First-principles data

Within rev-vdW-DF2, SiH₈ (space group I4̄m2) (at p = 2 GPa) (remark: without LO-TO splitting) is found to have a highest optical phonon frequency at Γ of 4288 cm^-1.
C₄H₅N₃O₂ (space group P1) (at p = 1.5 GPa) was studied in r2SCAN+D3(BJ) (remark: without LO-TO splitting), where its highest optical phonon frequency at Γ equals 3249 cm^-1.
Within PET-OMat-S (machine-learned potential), Sc₄Ni (space group I4/m) (remark: without LO-TO splitting) is found to have a highest optical phonon frequency at Γ of 216 cm^-1.
Within rVV10, C₄H₁₂F₄O₂S₂Sn₂ (space group P1̄) (at p = 4.5 GPa) (remark: without LO-TO splitting) is found to have a highest optical phonon frequency at Γ of 3136 cm^-1.
Within MACE-MPA-0 (machine-learned potential), Ag12Sn2BiPb (space group I4/mmm) (remark: without LO-TO splitting) is found to have a highest optical phonon frequency at Γ of 119 cm^-1.
Within PET-MAD-S 1.6 (machine-learned potential), Ta₂Nb₂C₃ (space group C2/m) (remark: without LO-TO splitting) is found to have a highest optical phonon frequency at Γ of 647 cm^-1.
Within PET-OMAD-S (machine-learned potential), ordered In₂CS₀.₅Te₀.₂₅Se₀.₂₅ (space group Imm2) (remark: without LO-TO splitting) is found to have a highest optical phonon frequency at Γ of 469 cm^-1.
ZrPdSn (space group Pnma) was studied in PET-OMAD-S (machine-learned potential) (remark: without LO-TO splitting), where its highest optical phonon frequency at Γ equals 232 cm^-1.